Calculated properties

| Crystal | System | Functional | Result |
|---|---|---|---|
| Al(CH3CH(CH2)CH3)F2 adsorbed on Al-terminated NiAl(100) | - | rev-vdW-DF2 | shortest bond between an Al atom of the adsorbate and an Al atom of the surface 2.82 Å; minimum adsorbate–surface F–Al distance 1.83 Å; intra-adsorbate Al–C bond length 1.97 Å; longest C–C bond in the adsorbed species 1.54 Å; intra-adsorbate Al–F bond length 1.89 Å |
| Al(CH3COCHCOCH3)(CH3) on the Al-terminated (10-11) facet of Ni2Al3 | acac: acetylacetonate | rev-vdW-DF2 | shortest bond between an Al atom of the adsorbate and an Al atom of the surface 2.73 Å; minimum adsorbate–surface O–Al distance 1.87 Å; minimum adsorbate–surface C–Al distance 2.14 Å; intra-adsorbate Al–C bond length 1.96 Å; longest C–C bond in the adsorbed species 1.52 Å; length of the longest Al-O bond within the adsorbed species 1.92 Å |